DFT results

compound & symmetry & case & theory & result \\
\hline
WHfO4 & Cmmm & -2.4% biaxial strain in the (001) plane & LDA & N(E) within ~0.2 eV of EF 0.762 states/eV per atom \\
ordered In0.5Ga0.5Bi & No. 123 & - & PW91 & N(E) within ~0.2 eV of EF 0.539 states/eV per atom; Fermi-surface average of vF 9.588 10⁵ m/s \\
InAu3Pd & No. 156 & - & revPBE & N(E) within ~0.2 eV of EF 0.356 states/eV per atom \\
Pt3PdGeSi3 & Pm & +1.5% biaxial strain in the (100) plane & r2SCAN & N(E) within ~0.2 eV of EF 0.245 states/eV per atom \\